Calculations on Li₂SrPbAs₂ [P3̄m1] (at the lattice parameters of Li₂SrPbSb₂) with DFT-PBEsol yield a median optical transition energy of 1.828 eV.

With r²SCAN+D3(BJ)-ATM, we obtain for Si₂CGe [P4̄m2] (external pressure of 2.5 GPa) a computed energy gap of 0.00 eV.

With DFT (LDA), we obtain for InAlS₃ [R3c] an electron effective mass of 0.14 m_0.

With DFT (r2SCAN), we obtain for ordered MgSe₀.₅Te₀.₅ [P4/mmm] an E_form of -1.16 eV per atom.

With LAK, we obtain for Hf₄PtRh [P4/mmm] a N(E) within ~0.2 eV of E_F of 0.678 states/eV per atom.

With hybrid DFT (HSE06), we obtain for Sn₄Si₃C [P3m1] (+0.75% equibiaxial strain in (0001)) a N(E) within ~0.2 eV of E_F of 0.071 states/eV per atom, a strain energy of 1.339 meV/atom and an average in-plane stress (tensile positive) of 1.170 GPa.

With PET-OMat-S+D3(BJ) (machine-learned potential), we obtain for Ba₂MnH₇ [Cm] a lowest optical phonon frequency at Γ (imaginary shown as negative) of 50.90 1/cm.

With DFT-PBEsol, we obtain for ordered Mg₀.₅Cd₀.₅Al₂O₄ [F4̄3m] (remark: doubtful) an average lattice thermal conductivity at 300 K of 12.20 W m⁻¹ K⁻¹ and a lattice thermal conductivity (κ_xx + κ_yy + κ_zz)/3 at 300 K with one isotope per element of 12.41 W m⁻¹ K⁻¹.